PbCuAsS3 (Pmn21, #31) by HSE06+D3 → computed E_gap 1.72 eV; vs measured: band gap = 1.33 eV (295 K)